DFT results

Compound, Space group, Case, Functional, Remark, E_f [eV]
TiCoNiZn, "F-43m, No. 216", "neutral titanium-on-cobalt antisite, 32-atom cell, μ_i = μ_i(pure element)", PET-OMat-S (machine-learned potential), -, 1.34
Zr₂S₃, "P-31c, No. 163", "neutral xenon interstitial defect, 40-atom supercell, S-rich conditions", r²SCAN, -, 5.72
Mg₂Si, "P4/nmm, No. 129", "neutral magnesium-on-silicon antisite, 24-atom supercell, Mg-rich conditions", mBEEF, doubtful: it includes the strain energy of another functional's geometry, 1.25
Mg₂ZrPt₉, "P4/mmm, No. 123", "neutral magnesium vacancy, 24-atom cell, μ_i = μ_i(pure element)", GGA-PBEsol, -, 3.54
Mg₉In₂Sn, "P4/mmm, No. 123", "neutral magnesium vacancy (site 4 of 4), 24-atom cell, μ_i = μ_i(pure element)", HSE, doubtful: it includes the strain energy of another functional's geometry, 0.76
Nb₄WC₂N₃, "P-6m2, No. 187", "neutral tungsten vacancy, 40-atom cell, μ_i = μ_i(pure element)", GGA-PBEsol, -, 3.31
Hg₂Zn₅S₆Te, "R3m, No. 160", "neutral zinc vacancy (site 5 of 5), 42-atom cell, μ_i = μ_i(pure element)", PET-OMat-S (machine-learned potential), -, 1.65
CrPt₆Cu, "Fm-3m, No. 225", "neutral copper vacancy, 32-atom cell, μ_i = μ_i(pure element)", r²SCAN, -, 1.12
CrTiHfN3, P3m1, "neutral Hf vacancy, 24-atom cell, from the pure elements", GGA-PBEsol, not the ground state, 2.81
Y₆Ge₂Se₃S, "P-1, No. 2", "neutral yttrium vacancy (next to 3 Ge and 3 Se), 36-atom cell, μ_i = μ_i(pure element)", r²SCAN-L, doubtful: it includes the strain energy of another functional's geometry, 3.40
Ru₇IrSi₈, "Fmmm, No. 69", "neutral ruthenium vacancy (site 2 of 3), 32-atom cell, μ_i = μ_i(pure element)", r²SCAN+SOC, doubtful: it includes the strain energy of another functional's geometry, 1.55
Ga2Al2NP3, P1, "neutral P vacancy (site 2 of 3), 32-atom cell, from the pure elements", MS-PBEl, doubtful: it includes the strain energy of another functional's geometry, 2.65